Calculated properties

Formula & Symmetry & System & Method & Result \\
\hline
GaPr₂ & Pnma, orthorhombic & - & r²SCAN & ratio of the second-greatest to the greatest of the three principal plasma energies 0.82; share of sunlight that a flat surface absorbs 41 %; plasmonic quality −ε1/ε2 at 1064 nm 0.00; reflectance at 1064 nm 63 %; contrast of the reflectance between polarisations at 1064 nm 8 points \\
CuIn3P2Te2 & P-4m2 & (001) surface & r²SCAN & surface energy 0.30 J/m2 \\
AlSe & R3m, rhombohedral & start: r²SCAN & GW (G₀W₀@r2SCAN) & calculated band gap 2.50 eV \\
TiCu₃Te₄(311) slab & P-43m, cubic & - & r²SCAN & surface energy 0.49 J/m2 \\
Tl₄CsSb₂ & R-3m, rhombohedral & - & r2SCAN+rVV10 & volume 36.1 Å³/atom \\
YTlP₂Se₆ & P2₁, monoclinic & - & strained cells' stresses (r2SCAN+rVV10) & longitudinal modulus, as AMSET was given it 50 GPa \\
TiLi₂O₃ & C2/m, monoclinic & element: Li & harmonic phonons in HSE06 (as a correction to r2SCAN's) & lowest optical phonon at Γ (negative if imaginary) by HSE06 74 cm⁻¹; highest phonon at Γ without the LO shift by HSE06 692 cm⁻¹; lowest phonon among the waves that double the cell (negative if imaginary) by HSE06 79 cm⁻¹; most imaginary phonon (negative, or 0 if there is none) by HSE06 0 cm⁻¹; top of the phonon spectrum by HSE06 777 cm⁻¹; mean phonon frequency by HSE06 387 cm⁻¹ \\
Sr₃N₂ & Ia-3, cubic & - & G₀W₀@r2SCAN & calculated least direct gap by G0W0, before the exciton 1.23 eV \\